Computed values

InP, (110) film, about 8 Å thick, with N for the outermost P by PBEsol => mean nearest-neighbor separation 2.258 angstrom, thickness between the outermost atoms 5.335 angstrom, substituent–host nearest-neighbor distance in the film 2.130 angstrom
zincblende zinc monosulfide (110) surface (F-43m, cubic), 5.8 Å thin film by r2SCAN => computed band-gap energy 2.91 eV [expt.: bulk ZnS (sphalerite, F-43m): band gap 3.6 eV (at Γ)]
Hg5CdSe3S3 (Pm, monoclinic) by PBE => enthalpy of formation -0.25 eV/atom
Zn3CdCl8 (R-3m), sheet, 2 layers by HSE06@PBE => computed minimum vertical band gap 5.589 eV
RuO2 (P42/mnm), Nb substituting for Ru, 1 in 8 by PBEsol => electronic DOS in a window of about ±0.4 eV centered on the Fermi energy 0.636 states/eV per atom
NaCl-type strontium monotelluride by PBEsol => unit-cell parameter a 6.606 angstrom, density 4.959 g/cm3, mean nearest-neighbor separation 3.303 angstrom, average distance between Sr and its 6 nearest neighbours 3.303 angstrom [expt.: a = 6.65 Å (rock salt), density 4.83 g/cm³ (rock-salt)]
NbS2Br2 (P-1), sheet, 1 layer by r2SCAN+D3(BJ) => CBM depth below vacuum 3.97 eV
hexagonal chromium disilicide (0001) surface, 10.6 Å thin film by r2SCAN (remark: doubtful: it includes the strain energy of another functional's geometry) => surface formation energy 2.01 J m⁻²
InSc2YN4 (I4/mmm, tetragonal) by LDA (remark: doubtful) => direction-averaged hole mass m_h (harmonic mean) 0.510 mₑ
L1₁-ordered CuPt (10-10) surface, 5.5 Å thin film by PBE => vacuum work function 5.12 eV
Al3NiCoAg (P3m1, trigonal) by r2SCAN => computed band-gap energy 0.00 eV
Cr2I5Cl, sheet by PBE (remark: doubtful) => CBM depth below vacuum 4.71 eV